First-principles data

| Formula | Space group | Case | Method | Remark | Result |
|---|---|---|---|---|---|
| MgZnO2 (magnesium zinc oxide) | I41/amd | (001) surface, 10.6 Å slab | r²SCAN | - | electron affinity χ 2.6 eV |
| YbFeGe | C2/m | (010) surface, 4.1 Å film | PBEsol+SOC | 4f moments left out | average DOS within approximately ±0.2 eV of the Fermi level 1.187 states/eV per atom; maximum local spin moment 1.759 Bohr magnetons; largest absolute orbital contribution to an atom's magnetic moment 0.076 Bohr magnetons |
| wurtzite-stannite copper cadmium germanium sulfide | - | Ag dopant on a Cd site, 1 of 4 replaced | r²SCAN | - | cell length a 7.678 Å; unit-cell edge length b 6.518 Å; c-axis length 6.295 Å; mean dopant–neighbour distance over the 4 closest atoms 2.531 Å; volume change per atom -0.505 % |
| Au16Al7Ge (gold aluminum germanide) | P4/mmm | distant pair | LDA | doubtful: it includes the strain energy of another functional's geometry | pair interaction energy (negative = attractive) 0.042 eV |